First-principles data

compound, space group, case, functional, remark, result
Ca2InPd2, C2/c, -, SevenNet-0 (machine-learned potential), -, ΔHf -0.72 eV atom⁻¹
ordered In0.5Ga0.25Al0.25N, P3m1, "Pb replacing In (site 2 of 4), 1 in 12", PBEsol, doubtful, M_tot per cell 0.125 μ_B; highest spin moment of any atom 0.028 μ_B